Computed values

DFT-HSE06 predicts that a phosphorus atom occupying an oxygen lattice site in lead zirconate titanate 50/50 (space group R3m, no. 160) (on the 9b site with 1 Zr + 1 Ti + 1 Pb neighbours at a mean 2.19 Å) (remark: not checked against measurements) has a highest stable charge q of 7 e.
rev-vdW-DF2 predicts that the cleavage of one H atom from adsorbed CH3CCHCCH2 to form CH3CCHCCH* and H* on the Sc/Si termination of ScSi(010) (axes chosen so that c < a < b) (remark: not checked against measurements) has a reaction energy with each species adsorbed separately of 0.05 eV.
harmonic transition-state theory on r2SCAN+rVV10//rev-vdW-DF2 predicts that bond scission in Al(CH3)3* to give Al(CH3)2* and CH3* on Al-terminated Al3Ta(110) with a pre-existing I adlayer of 5.7 atoms per nm² (1.4 nm² cell) (remark: the same calculation in rev-vdW-DF2 missed its lab check on clean surfaces' barriers; the layer rearranges into a higher form than its reference, and a lower one may exist; it may split as it lands; only an estimate, as no saddle converged) has a decadic logarithm of the forward rate coefficient in s⁻¹ at 200 °C of 7.8, a decadic logarithm of the forward rate coefficient in s⁻¹ at 300 °C of 8.7 and a decadic logarithm of the forward rate coefficient in s⁻¹ at 400 °C of 9.3.
DFT-PBEsol predicts that the band of the antisymmetric Si-C stretch of C bonded to four Si (mixed with the rock of SiH2 bonded to C and Cl; the higher in wavenumber of 2 such; one mode per cell) at the reacting site after the step SiH2Cl2(g) → SiH2Cl* + Cl* (at the two atoms of one dimer (bare Si and bare C)) on Si(001)-2×1 with adsorbed H on all spectator sites (2.4 nm² cell) (remark: not checked against measurements; the product may have lower forms) has an IIR per cell (E ⊥ surface) of 0.1 km/mol.
DFT-PBEsol predicts that rutile-type TiO2 with 1 Pb on the Ti sublattice and 2 F on the O sublattice per 16-formula-unit cell (lowest arrangement found, stress-free, space group C2, the ideal rutile cell's axes a ≤ b) (remark: the same calculation in r2SCAN+rVV10 missed its lab check; the rutile cell can't hold a distortion that may lower it; the cell is polar, so this may be a frozen ferroelectric's response; undoped rutile TiO2 comes out much too soft) has an a-axis soft-mode frequency of 55 cm^-1, a polar soft-mode frequency ωSM along b of 55 cm^-1 and a frequency of the soft mode polarized along c of 38 cm^-1.
optB88-vdW//rev-vdW-DF2 gives the reaction Al(N(CH3)2)(CH3)2* → Al(N(CH3)2)(CH3)* + CH3* on Al-terminated D023-ZrAl3(110) (remark: this method puts whole depositions too far uphill) a reaction energy with each species adsorbed separately of -0.11 eV.
RPBE on r2SCAN+rVV10 geometries predicts that one Mn atom on free-standing pristine graphene, at 2% biaxial tension (remark: the same calculation in r2SCAN+rVV10 missed its lab check; may not be converged) has an E_sheet + E_free atom − E_sheet+atom at the most stable site of -0.09 eV and an ETS − E_free atom for penetration through the sheet of 7.32 eV.
rev-vdW-DF2 predicts that an ordered monolayer of the amine C10H6F17N (R-NH2 → RNH2*, R = 1H,1H,2H,2H-perfluorodecyl) on adsorbate-free Ta(110) surface (3.72 molecules per nm², 2 per cell) (remark: not checked against measurements) has a reaction energy per molecule relative to the uncoated surface and gas-phase molecules (negative = favorable) of -1.71 eV, a ΔE_rxn per unit area (vs uncoated surface + gas, negative if exothermic) of -6.4 eV/nm² and a bare-substrate work function of 5.06 eV.
DFT-r2SCAN gives an In atom (bonded to 5 O and 1 H; to 5 O without the defect; 1.87 Å from the defect) at interstitial H (charge -1; as H on metal; nearest metals Zn at 1.6 Å, In at 1.9 Å, In at 2.3 Å, Zn at 3.0 Å and Zn at 3.5 Å) in a-In–Ga–Zn–O with cation ratio In:Ga:Zn = 3:1:1 (remark: not checked against measurements; a learned potential made the glass; usually not the lowest form at this charge; without the cell's charged background, about 0.2 eV higher per unit of positive charge; with the core hole its sign may differ) an initial-state In 1s binding energy relative to the average for indium in the defect-free film of -0.18 eV and an initial-state In 1s core-level binding energy shift relative to the same atom in the defect-free structure of -0.08 eV.
RPBE ΔSCF on r2SCAN+rVV10 geometries predicts that a C atom (in C13H17HfO; bonded to 3 H and O) of reacted Hf(MeCp)2Me(OMe) (split into C13H17HfO (on O) and CH3 (on Ru)) on Ru(0001), with a quarter layer of O in hcp hollows (2×2) (coverage 0.57 per nm²) (remark: not checked against measurements; other products may be lower) has a core-level C 1s binding-energy shift (relative to C bonded to 3 H and O in gaseous Hf(MeCp)2Me(OMe), after adding the adsorbate-free surface's work function) of -0.61 eV.
RPBE + harmonic transition-state theory on rescaled r2SCAN geometries and vibrations predicts that He migration by the interstitial mechanism in Pd (space group Fm-3m) (remark: not checked against measurements; run without spin, though r2SCAN would give the crystal moments; rough, as the barrier is comparable to kT; most of the impurity would be trapped at vacancies, so a measured diffusivity would be lower) has a log₁₀ D (D in m²/s) at 100 °C of -8.2, a log₁₀ D (D in m²/s) at 400 °C of -8.0, a log₁₀ D (D in m²/s) at 800 °C of -8.0, an effective activation energy of diffusivity, −kB d(ln D)/d(1/T), at 400 °C of 0.01 eV and a log10 of the diffusion pre-exponential factor D0 (m²/s) at 400 °C of -8.0.
DFT-HSE06 gives a germanium atom occupying a silicon lattice site paired with a sulfur atom occupying an oxygen lattice site in α-quartz silicon dioxide (in its lowest form at each charge) (remark: not checked against measurements) an Ω_rel for q = +1 with EF at the valence-band maximum of 12.3 Å^3 and a relaxation volume of the defect with charge +1, electron chemical potential at the CBM of 29.1 Å^3.
r2SCAN-D4/SMD//B3LYP-D4 gives HF2⁻ attack with Si–N bond breaking at the SiF2-NH site of a SiF2NH(SiH2NH)3 ring cluster representing silicon nitride in aqueous medium (3 further explicit waters, etchant at 1 mol/L, associative path) (remark: this method missed its lab check; the change with temperature is unreliable; ωB97M-V's Si-N barriers are far below those from measured etch rates) a common logarithm of the transition-state theory (TST) rate per bond per second in 1 molar etchant at 80 °C of 7.1.
rev-vdW-DF2 predicts that SiH2I(ads) → SiHI(ads) + H(ads) on HfSi(210) (Si termination, b < c < a setting) (remark: not checked against measurements) has a reaction energy with each species adsorbed separately of 0.04 eV.
DFT-r2SCAN gives Ti-for-Ni substitution at the NiAl(110)‖bcc-Ta(110) coincidence interface (substituting on the most open Ni site, one solute atom per 0.70 nm², matched at 2:3 surface cells, rotated by 0°, Ta strained by 0.1% and 0.1%) (remark: not checked against measurements; an idealized interface, with no sites tried inside the Ta) a ΔE_seg from a substitutional site in bulk NiAl (negative = attractive) of -0.89 eV.
r2SCAN+rVV10 predicts that one H atom on free-standing monolayer h-BN with a single N vacancy (the relaxed defect's two sides differ, and one is called the upper, at the transition state for passing through) has a total spin magnetic moment of 0.00 μB.
r2SCAN with HSE06 band edges gives a rhodium atom occupying a germanium lattice site in alpha-quartz germanium oxide (in the growth that favours it most, with chemical potentials relative to the elements of -0.21 eV for Rh and -2.57 eV for Ge) (remark: not checked against measurements) a formation energy at the VBM for charge state +2 of -0.09 eV, a formation energy at the VBM for charge state +1 of 0.89 eV, a formation energy at the VBM for charge state 0 of 3.39 eV, a formation energy at the VBM for charge state -1 of 7.24 eV, a formation energy at the VBM for charge state -2 of 12.78 eV and a formation energy with the Fermi level at midgap of 3.39 eV.
r2SCAN molecular dynamics predicts that the recoil ejection of MoS from the surface of S/Mo(100) at a coverage of 7.6 atoms/nm² (kick along the outward normal to the group MoS as a whole with ligands that it shared with its neighbours, which has 9 Mo-Mo, 3 Mo-S and 4 S-Mo bonds to the surface and whose Mo lies 1.25 Å below the highest atom, 0.79 nm² cell at 0 K, one trajectory after a recoil of 10.25 eV) has a surface-normal KE of MoS at 14.51 fs of 8.83 eV, a surface-normal KE of MoS at 29.52 fs of 6.46 eV, a surface-normal KE of MoS at 45.95 fs of 4.92 eV, a surface-normal KE of MoS at 64.47 fs of 3.89 eV, a surface-normal KE of MoS at 86.5 fs of 2.96 eV and a surface-normal KE of MoS at 111.7 fs of 2.11 eV.
PBEsol on r2SCAN geometries gives an extra Mo atom in amorphous Hf2Si2O5N2 (mean over cells' lowest sites) (remark: not checked against measurements; a learned potential made the glass; this method may prefer other sites) a (+2/0) charge transition level above the VBM of 1.79 eV.
HSE06 on r2SCAN+rVV10 geometries predicts that (Ca, Zr)-codoped w-AlN with Ca on 16.7% and Zr on 16.7% of cation sites ((0001) film at -1% biaxial strain, one quasi-random Al32Ca8Zr8N48 cell, lowest unconstrained path found for polarization reversal in 48 formula units) has a calculated energy gap (at the transition state) of 3.05 eV.
DFT (LDA) gives Zn/La co-doped CaTiO3 perovskite (1 Zn replacing Ti and 2 La replacing Ca per 8 f.u.) (lowest arrangement found, stress-free, space group P1, pseudocubic axes a ≤ b ≤ c) (remark: not checked against measurements; the perovskite cell's tilts and polarity may come from its cation order; includes local shifts around the defects) an average polar displacement of Ti along a of 0.000 Å, a b component of the average Ti polar displacement of 0.002 Å and an average polar displacement of Ti along c of 0.029 Å.
PW6B95-D3(BJ)//ωB97X-D3(BJ) predicts that the gas-phase oxidative addition Rh(C2H4)2(acac) + H2S → RhH(C2H4)2(acac)(SH) (acac: acetylacetonate) (remark: the same calculation in ωB97M-V missed its lab check on transition metals' reaction enthalpies) has a ΔrH(298 K) of 21.0 kJ mol⁻¹.
DD-PBE0 on HSE06 geometries predicts that a nitrogen antisite on the boron site paired with a nitrogen antisite on the boron site in h-boron nitride (space group P63/mmc, no. 194) (at the measured lattice, charge -1, spin 1/2, about C1 symmetry, nucleus: N with 2 B at 1.42 to 1.44 Å and 1 N at 1.46 Å, 4.13 Å from the atom with the most spin) (remark: a lower, rearranged state exists) has an isotropic hyperfine parameter A_iso of ¹⁴N of 8.54 MHz, an axial part b of the ¹⁴N hyperfine interaction (A∥ = a_iso + 2b) of 0.74 MHz, a ¹⁴N nuclear quadrupole coupling constant of 4.23 MHz and a N↑ − N↓ in the atom's Voronoi cell of 0.013 electrons.
DFT-r2SCAN gives an O atom (bonded to 4 In; to 3 In without the defect; 2.83 Å from the defect) at interstitial H (charge -1; as a hydroxyl; nearest metals Zn at 2.5 Å, In at 2.6 Å, In at 2.6 Å, In at 2.7 Å and In at 3.1 Å) in amorphous InZnO_x (In/Zn = 5/1) (remark: such values missed their lab check; a learned potential made the glass; it may ionize in a larger cell; metals trap two of the electrons, and in HSE06 such forms are almost never as stable as charge +1; includes a lasting rearrangement of the glass) an oxygen-17 quadrupolar coupling C_Q of 2.06 MHz and a η (EFG) of 0.48.
PBE0-D3(BJ)//ωB97X-D3(BJ) predicts that the gas-phase ion-pair formation e⁻ + TeCl(NEt2) → TeCl⁻ + NEt2⁺ (rearranged) + e⁻ (remark: not checked against measurements) has a thermochemical threshold Eth(0 K) of 4.81 eV.
B3LYP-D4/C-PCM gives the wet-etch step in which aqueous HF2⁻ breaks the In-N bond of the InN cluster model In(OH)2(H2O)-NHIn(OH)2(H2O) (3 further explicit waters, etchant at 1 mol/L, a path on which the metal first binds the new group) (remark: this method missed its lab check; the metal has fewer neighbors than in many solids, so may react far more easily than its film; the metal may hold too few waters; ωB97M-V's barriers on metals are below measured ones; forms with a further bridge, which can be much lower, were left out) a Gibbs free energy increase at 25 °C between the two points that define the ωB97M-V barrier of 69.1 kJ mol⁻¹.
DFT-r2SCAN gives fluorine incorporated in place of oxygen in an amorphous Ga-Zn-O network (Ga-to-Zn ratio of 1 to 2) (charge +1, as a fluoride ion, with F bonded to Ga at 1.84 Å, Zn at 2.13 Å, Zn at 2.15 Å) (remark: a learned potential made the glass) a highest harmonic wavenumber of the defect with the host atoms frozen of 510 cm^-1 and a Bader charge on that F atom of -0.78 e.
RPBE on rescaled r2SCAN geometries predicts that a free-standing [10-10] NW (diameter 0.74 nm) of Ni2Al3 (space group P-3m1, no. 164) (22 atoms per repeat, as Al14Ni8) (remark: not checked against measurements; partly reconstructed from the ideal cut; a lower structure may have been missed) has a per-atom excess energy E_exc vs. bulk (0 K, extra atoms vs. Al metal) of 0.735 eV/atom and a surface energy per nominal area at 0 K (excess atoms referenced to Al metal) of 1.56 J/m^2.
HISS predicts that a Si dangling bond (backed by one Ge, one O and one Si) with Sb in place of the Si near the interface of HfO2/SiO2 on Si0.5Ge0.5(001) strained to Si (0.6 Å into the Si0.5Ge0.5 from interface 1, the upper (001) face of Si0.5Ge0.5 against SiO2) (remark: one site in one model; not checked against measurements) has a passivation reaction energy (negative if exothermic) exchanging atoms with rhombohedral Sb and Si (Fermi level at mid-gap of Si0.5Ge0.5) of 0.19 eV.
LDA on r2SCAN+rVV10 geometries predicts that a substrate-free Hf0.5Zr0.5O2 film 6 cation layers thick, cut parallel to the (100) plane of the antipolar Pbca crystal (indexed on a 10.0 × 5.2 × 5.1 Å cell, Hf and Zr in alternate planes, with 1 × (3 O replaced by 2 N) on each face per 27 Å² cell) (remark: not checked against measurements; the bare film is only metastable) has a net energy cost per swap of 3 O in the bare film for 2 N, supplied by NH3 with loss of H2O (negative if downhill) of 4.991 eV.
BEEF-vdW on rescaled rev-vdW-DF2 geometries gives outward hopping of O atoms at the stepped (211) facet of Rh (the most weakly bound atom of an adsorbed layer of 9.9 O atoms/nm² (7 per cell), with the others left on the surface, from its most stable site up to 2.15 Å deep to that on the surface) (remark: not checked against measurements; metastable, as a structure with another adatom moved lies lower; the saddle leads to a state with another adatom moved) an overall electronic energy barrier (w/o ZPVE) of 0.01 eV.
DLPNO-CCSD(T)/CBS//B3LYP-D4 plus ωB97M-V/SMD solvation with no outer waters and a literature proton hydration energy gives the proton dissociation step [Co(NO3)(H2O)5]^2+ <=> [Co(NO3)(OH)(H2O)4]^+ + H^+ in water (ligand, in any protonation state: nitrate) (remark: the same calculation in ωB97M-V/SMD missed its lab check; the method's mean absolute error on like measurements is 4.4 log units; a closed shell was kept, though an open one is lower) a −log Ka at 25 °C of -3.6.